gallium nitride, Va$_\text{Ga}$-Al$_\text{Ga}$, charge -2, spin 1/2, about C1 symmetry, nucleus: Ga with 4 N at 1.92 to 1.97 Å, 1.92 Å from the atom with the most spin by HSE06 (remark: the isotropic part lacks core polarization) -> principal value of A(⁶⁹Ga) closest to zero -100 MHz, intermediate-magnitude principal value of the ⁶⁹Ga hyperfine tensor -104 MHz, largest-magnitude principal value of the ⁶⁹Ga hyperfine tensor -104 MHz
single layer of In$_{2}$S$_{3}$ adopting an α-In$_{2}$Se$_{3}$-type lattice, biaxially strained by -2%, initialized in a polar state and then relaxed, six-coordinate metal layer above the four-coordinate one by r2SCAN+rVV10 (remark: not checked against measurements; another form is lower than the polar one) -> VBM energy at 0.17 of the Γ→M path referenced to the vacuum level above -7.297 eV, Γ-point CB edge position vs. top vacuum level -5.637 eV